{"compound": "beta-PbF2 (111)", "system": "top Pb atom (originally bonded to 7 F) carrying 2 H (the surface has 2 F fewer), A = 1.35 nm² per surface cell", "method": "r2SCAN+rVV10", "remark": "a state may be metastable", "Bader charge on Pb [e]": 1.16, "total ligand charge by Bader partitioning [e]": -0.93, "outward shift of the Pb atom [Å]": 0.14, "d_min(Pb–surface) [Å]": 2.36, "number of remaining Pb–surface bonds": 2}